First-principles data

| crystal | system | method | remark | result |
|---|---|---|---|---|
| an O vacancy with added 2 F near the interface of amorphous SiO2 on amorphous InGaZnO4 | 5.6 Å into the amorphous SiO2 from interface 1 | HSE | one site in one model | net spin moment (charge state 0) 0.00 μB |
| O vacancy with added SH near the interface of amorphous Al2O3 on amorphous InGaZnO4 | within non-crystalline Al2O3, 0.6 Å from interface no. 1 | HSE | one site in one model; the passivant doesn't stay bonded at the defect | net spin moment (charge state +3) 0.00 μB |
| Si on S's site in free-standing monolayer 2H-WS2 | - | HSE | the spin is unsure; such sites, shapes and spins missed their lab check | net spin moment (charge 0) 0.0 μB |
| an adatom of Pd on free-standing monolayer 1T-HfS2 | - | HSE | such sites, shapes and spins missed their lab check | net spin moment (charge +2) 2 μB; distance from the Pd atom to its nearest neighbour, S (charge +2) 2.37 Å; height of the Pd atom above the sheet's outer atomic plane (charge +2) 1.20 Å; Bader charge of the Pd atom (charge +2) 0.53 e; net spin moment (charge +1) 1 μB; distance from the Pd atom to its nearest neighbour, S (charge +1) 2.38 Å |
| near-interface O vacancy in SiO2/4H-SiC(11-20) | 2-coordinated site (all Si) in amorphous SiO2, 4.7 Å away from interface 2 | HSE | one site in one model | net spin moment (charge state +1) 1 μB; shortest distance across the vacancy, Si-Si (charge state +1) 4.25 Å; largest Hirshfeld spin of one atom, on Si (charge state +1) 0.66 μB |
| H_ads on free-standing monolayer penta-PdS2 | - | HSE | such sites, shapes and spins missed their lab check | net spin moment (charge +1) 0.0 μB; distance from the H atom to its nearest neighbour, S (charge +1) 1.35 Å; height of the H atom above the sheet's outer atomic plane (charge +1) 1.05 Å; Bader charge of the H atom (charge +1) 0.07 e; net spin moment (charge 0) 1 μB; distance from the H atom to its nearest neighbour, S (charge 0) 1.35 Å |
| F atom adsorbed on the surface of a freestanding 1T-ZrSe2 monolayer | - | HSE | such sites, shapes and spins missed their lab check | net spin moment (charge +1) 0.0 μB; distance from the F atom to its nearest neighbour, Zr (charge +1) 1.95 Å; height of the F atom above the sheet's outer atomic plane (charge +1) 0.76 Å; Bader charge of the F atom (charge +1) -0.71 e; net spin moment (charge -1) 0.0 μB; distance from the F atom to its nearest neighbour, Zr (charge -1) 1.93 Å |
| Si interstitial inside the layer of free-standing monolayer 2H-MoTe2 | - | HSE | such sites, shapes and spins missed their lab check | net spin moment (charge -1) 1 μB; distance from the Si atom to its nearest neighbour, Mo (charge -1) 2.36 Å; Bader charge of the Si atom (charge -1) 0.82 e |
| nitrided-SiO2/Si(110) | Si dangling bond (backed by three Si, a centre of the Pb family) near the interface, 1.0 Å from interface 2 on the Si side | HSE | one site in one model | net spin moment (charge state -1) 0.00 μB; length of the Si atom's shortest bond, to Si (charge state -1) 2.345 Å; intrinsic atomic orbital (IAO) charge of the Si atom (charge state -1) -0.33 e |
| freestanding single-vacancy graphene (one C removed) with one Br atom on it | at the TS for diffusion through the layer | RPBE-D3(0) on r2SCAN+rVV10 geometries | - | net spin moment 1 μB |
| Pt_W point defect in suspended monolayer 2H-WSe2 | - | HSE | the spin is unsure; may be a broken-symmetry spin state; such sites, shapes and spins missed their lab check | net spin moment (charge 0) 0.0 μB |
| complex of fluorine with a Si dangling bond (back-bonded to 2 Si + 1 O) in the near-interface region of HfO2 on Si(001) | 0.6 Å deep in Si, interface 2, bottom Si(001)/HfO2 interface | HSE | one site in one model | net spin moment (charge state 0) 0.00 μB; length of the F atom's shortest bond, to Si (charge state 0) 1.609 Å; intrinsic atomic orbital (IAO) charge of the F atom (charge state 0) -0.53 e |
| nitrogen vacancy (V_N) in the vicinity of the Al2O3/Al0.25Ga0.75N(0001) interface | interface 1: Al2O3 on the (0001) Ga-terminated face of Al0.25Ga0.75N, site 4.0 Å into the Al0.25Ga0.75N, 2 Al + 2 Ga bonded | HSE | one site in one model | net spin moment (charge state +2) 1 μB; shortest distance across the vacancy, Al-Ga (charge state +2) 3.51 Å; largest Hirshfeld spin of one atom, on Ga (charge state +2) 0.18 μB |
| O vacancy in the vicinity of the a-SiO2/a-ZrO2 interface | 3-coordinated site (all Zr) in amorphous ZrO2, 5.6 Å away from interface 1 | HSE | one site in one model | net spin moment (charge state +1) 1 μB; shortest distance across the vacancy, Zr-Zr (charge state +1) 2.99 Å; largest Hirshfeld spin of one atom, on Zr (charge state +1) 0.37 μB |
| H interstitial near the amorphous Al2O3/amorphous InGa3Zn2O8 interface | on the a-InGa3Zn2O8 side, 3.0 Å from interface 2, bonds: 1 O at charge +1, 1 Ga and 1 In at charge -1 | HSE | one site in one model; its depth differs with its charge | net spin moment (charge state +1) 0.00 μB; length of the H atom's shortest bond, to O (charge state +1) 0.988 Å; intrinsic atomic orbital (IAO) charge of the H atom (charge state +1) 0.36 e |
| an O vacancy with added 2 H near the interface of amorphous HfO2 on amorphous InGaZn4O7 | 1.8 Å into the amorphous InGaZn4O7 from interface 1 | HSE | one site in one model | net spin moment (charge state +1) 1 μB; largest Hirshfeld spin of one atom, on In (charge state +1) 0.35 μB |
| substitutional OH at the Se site in a freestanding GaSe monolayer | - | HSE | such sites, shapes and spins missed their lab check | net spin moment (charge +1) 0.0 μB; net spin moment (charge 0) 1 μB; net spin moment (charge -1) 0.0 μB |
| Ga on As's site near the interface of pseudomorphic Al0.25Ga0.75As on GaAs(001) | 4.9 Å into the Al0.25Ga0.75As from interface 1, at a site bonded to 1 Al + 3 Ga | HSE | one site in one model | net spin moment (charge state -2) 0.00 μB; length of the Ga atom's shortest bond, to Ga (charge state -2) 2.369 Å; intrinsic atomic orbital (IAO) charge of the Ga atom (charge state -2) -0.47 e |
| Hf_In with added H near the a-HfO2/a-In3GaZn2O8 interface | within non-crystalline In3GaZn2O8, 3.1 Å from interface no. 1 | HSE | one site in one model | net spin moment (charge state +2) 0.00 μB |
| extra Ru atom in amorphous SiOₓ with x = 1.5 | net charge 0, mean of the cells | r²SCAN | the glass is a bond-switching model | net spin moment (at the start of migration) 0 μB; distance from Ru to its nearest atom (at the start of migration) 2.13 Å; strain energy of the glass (at the start of migration) 3.99 eV |
| interstitial H near the Si4O5N2/Si(001) interface | 0.9 Å on the Si side of interface 1, coordinated by 1 N at charge +1 and by 1 Si at charge -1 | HSE | one site in one model; its depth differs with its charge | net spin moment (charge state +1) 0.00 μB; length of the H atom's shortest bond, to N (charge state +1) 1.034 Å; intrinsic atomic orbital (IAO) charge of the H atom (charge state +1) 0.33 e |
| H interstitial near the amorphous Al2O3/amorphous SiO2 interface | 1.5 Å inside a-SiO2 from interface 2, coordinated by 1 O (q = +1) or 1 Al (q = -1) | HSE | one site in one model | net spin moment (charge state 0) 1 μB; intrinsic atomic orbital (IAO) charge of the H atom (charge state 0) 0.09 e; largest Hirshfeld spin of one atom, on H (charge state 0) 0.58 μB |
| one Ti adatom on unsupported puckered single-layer GeS | - | HSE | the same atoms are lower as another defect; such sites, shapes and spins missed their lab check | net spin moment (charge +2) 2 μB; distance from the Ti atom to its nearest neighbour, S (charge +2) 2.44 Å; height of the Ti atom above the sheet's outer atomic plane (charge +2) 0.54 Å; Bader charge of the Ti atom (charge +2) 1.36 e; net spin moment (charge +1) 1 μB; distance from the Ti atom to its nearest neighbour, S (charge +1) 2.26 Å |
| Ti-substitutional Hf in freestanding ML TiS3 | - | HSE | such sites, shapes and spins missed their lab check | net spin moment (charge 0) 0.0 μB; distance from the Hf atom to its nearest neighbour, S (charge 0) 2.54 Å; Bader charge of the Hf atom (charge 0) 2.20 e |
| Si vacancy with added 3 H near the interface of HfO2/SiO2 on Si0.75Ge0.25(001) strained to Si | 3.1 Å beneath interface 1 in Si0.75Ge0.25, upper (001) Si0.75Ge0.25–SiO2 interface | HSE | one site in one model | net spin moment (charge state +1) 0.00 μB |
| V_O with added F near the a-Al2O3/a-InGaZn4O7 interface | within non-crystalline Al2O3, 0.1 Å from interface no. 1 | HSE | one site in one model | net spin moment (charge state +1) 0.00 μB; length of the F atom's shortest bond, to Al (charge state +1) 1.854 Å; intrinsic atomic orbital (IAO) charge of the F atom (charge state +1) -0.58 e |
| N on Cl's site in free-standing monolayer ZrNCl (β) | - | HSE | such sites, shapes and spins missed their lab check | net spin moment (charge +2) 0.0 μB; net spin moment (charge +1) 1 μB; net spin moment (charge 0) 0.0 μB; net spin moment (charge -1) 1 μB; net spin moment (charge -2) 0.0 μB |
| interstitial H near the interface of amorphous Al2O3 on β-Ga2O3(-201) | 1.2 Å inside a-Al2O3 from interface 2, coordinated by 1 O (q = +1) or 1 Ga (q = -1) | HSE | one site in one model | net spin moment (charge state 0) 1 μB; intrinsic atomic orbital (IAO) charge of the H atom (charge state 0) 0.09 e; largest Hirshfeld spin of one atom, on H (charge state 0) 0.44 μB |
| Re on Mo's site beside a vacancy of Se in free-standing monolayer 2H-MoSe2 | - | HSE | such sites, shapes and spins missed their lab check | net spin moment (charge +1) 0.0 μB; distance from the Re atom to its nearest neighbour, Se (charge +1) 2.45 Å; Bader charge of the Re atom (charge +1) 0.48 e; net spin moment (charge 0) 1 μB; distance from the Re atom to its nearest neighbour, Se (charge 0) 2.46 Å; Bader charge of the Re atom (charge 0) 0.52 e |
| nitrogen vacancy (V_N) in the vicinity of the SiO2/GaN(1-100) interface | depth 4.4 Å in GaN from interface 2, 4 Ga nearest neighbours | HSE | one site in one model | net spin moment (charge state +1) 0.00 μB; shortest distance across the vacancy, Ga-Ga (charge state +1) 3.14 Å |
| interstitial H near the interface of Si3N4 on the polar faces of Al0.25Ga0.75N | 1.4 Å into the amorphous Si3N4 from interface 1, the metal face, (0001), of Al0.25Ga0.75N against Si3N4, bonded to 1 N at charge +1, bonded to 1 Si at charge -1 | HSE | one site in one model | net spin moment (charge state +1) 0.00 μB; length of the H atom's shortest bond, to N (charge state +1) 1.022 Å; intrinsic atomic orbital (IAO) charge of the H atom (charge state +1) 0.31 e |
| Se-substitutional Au in freestanding ML InSe | - | HSE | such sites, shapes and spins missed their lab check | net spin moment (charge -1) 0.0 μB; distance from the Au atom to its nearest neighbour, In (charge -1) 2.57 Å; Bader charge of the Au atom (charge -1) -0.62 e |